Computed values

compound, case, functional, remark, result
amorphous SiO2 surface bearing 1.4 free OH groups per square nanometer, "etch step (*O)Si(OH)3 + H2O(g) → *OH + Si(OH)4(g) (H2O breaking the last Si-O back bond; once the site has reacted with 2 H2O), scission of the 1.63 Å bond at the Si with starting Si-O bonds of 1.61, 1.63, 1.63 and 1.63 Å, in-plane cell area 1.45 nm²", rev-vdW-DF2//r2SCAN+rVV10, "not checked against measurements; one patch of a glass that a learned potential made; one site of one small amorphous model; the reference surface relaxed to a lower form; the surface is metastable, as it has a lower form", energy change on adsorption of the intact reactant (negative if bound) -0.68 eV; ΔE (separated reactants → separated products) 0.89 eV; ΔE (separated reactants → adsorbed products) -0.19 eV; energy required to desorb the volatile reaction product 1.08 eV
"Si(111), with one F on each top Si atom", "etch step (*Si)2SiF2 + Br2(g) → (*Si)SiBrF2 + *SiBr (Br2 breaking the Si-Si back bond; once the site has reacted with 1 F2), 1.15 nm² cell", r2SCAN+rVV10, not checked against measurements; an adsorbed atom starts beneath the surface, energy change on adsorption of the intact reactant (negative if bound) -0.23 eV
β-Si3N4(0001) surface with 6.0 NH2/nm² and 6.0 NH/nm², "reaction Al-N-H* + Si2Cl6 → Al-N-Si(SiCl3)Cl2* + HCl (next cycle's ligand exchange; following N-H* + AlMe3 → N-AlMe2* + CH4 and then N-AlMe2* + NH3 → N-AlMe(NH2)* + CH4 and then N-AlMe(NH2)* + NH3 → N-Al(NH2)2* + CH4; the grafted Al is bonded to one N and two NH2 of the surface; SiCl3 = trichlorosilyl), computational cell spanning 1.50 nm^2", HSE06-D3(BJ)//r2SCAN+rVV10, not checked against measurements, "energy change on reactant adsorption (adsorbed minus separated) -1.88 eV; ΔE_rxn (separated reactants → separated products) -0.61 eV; E_rxn at the preferred site among those considered (non-interacting reactants to non-interacting products) -1.11 eV; energy of the adsorbed products relative to the separated reactants, prior to desorption -1.63 eV; energy cost of releasing the product molecule from the surface into the gas phase 1.01 eV"